Calculated properties

r²SCAN predicts that CaCoGa$_6$ (space group P4/mmm) has an abs(C$_Q$) for Co of 3.78 MHz and a highest NQR transition frequency for Co of 0.811 MHz. r²SCAN gives Ti$_5$Zn$_2$In (space group I4/mmm) an abs(C$_Q$) for In of 44.8 MHz and a highest NQR transition frequency for In of 7.47 MHz. r2SCAN+rVV10 gives K$_5$AuO$_2$I$_2$ (space group Pbam) an abs(C$_Q$) for I of 42.9 MHz and a highest NQR transition frequency for I of 12.8 MHz. r²SCAN gives CrNi2Rh5 (space group I4/mmm) an abs(C$_Q$) for Ni of 6.75 MHz and a highest NQR transition frequency for Ni of 3.38 MHz.